{"compound": "(101)-oriented alpha-cristobalite SiO2 with 4.9 Q3 Si-OH surface sites per nm²", "system": "band of the O-H stretch of weakly hydrogen-bonded OH bonded to Si (the lower in wavenumber of 2 such; one mode per cell) at the reacting site before the step Hf-O-H* + HfCl4 → Hf-O-HfCl3* + HCl (earlier: HfCl4 binds at O-H and loses Cl as HCl, then H2O replaces the grafted group's Cl with OH, releasing HCl (three times)), cell covering 1.6 square nanometres", "method": "r²SCAN+rVV10", "bond length averaged over the stretching bonds [Å]": 0.969, "Cartesian interatomic force constant along the bond [eV/Å²]": 46.8, "HB length (H...O) [Å]": 2.29}